With r²SCAN+rVV10, we obtain for Sc2InSe4 in Cmcm a formation energy of -1.50 eV/atom.

Calculations on O4 Sn1 Zr1 (11-1) in P2/c, No. 13 with band alignment in G0W0 (on r²SCAN's bands) (remark: about 0.5 eV less on a face of like energy) yield a quasiparticle ionisation energy (IE) from G_0W_0 of 8.94 eV and an E_vac − E_CBM (G0W0, most stable face) of 3.21 eV.

With r²SCAN, we obtain for Fe10 Sc1 Si2 in Immm, No. 71 an elongation of the Wulff shape of 1.011, a flatness of the Wulff polyhedron of 1.02, an area fraction of the dominant facet family in the Wulff shape of 16 %, a weighted surface energy of the Wulff shape of 2.21 J m⁻², an E_form (5 nm NP) of 0.022 eV/atom and a sphericity of the equilibrium crystal shape of 0.97.

Calculations on Bi1 Ga23 N24 O24 Zn24 in Cm, No. 8 with r²SCAN yield a density of 6.01 g/cc and a cohesive energy (E_coh) of 4.03 eV/atom.

With r²SCAN, we obtain for Co5 Ga1 Mn6 (0001) in P3m1, No. 156 a surface energy σ of 2.31 J m⁻².

Calculations on Be2 Cd1 Te3 in Fdd2, No. 43 with G0W0 with spin-orbit coupling yield a calculated E_g of 2.85 eV.

With r²SCAN, we obtain for SrSi in Pnma an average energy of a set of vacancies of 1.43 eV.

Calculations on 4H-SiC in P63mc (start: r²SCAN, carriers: electrons) with G0W0 from r²SCAN, with spin-orbit coupling where it matters, averaged at 300 K, over all directions yield a mean G₀W₀ electron effective mass of 0.35 m_e.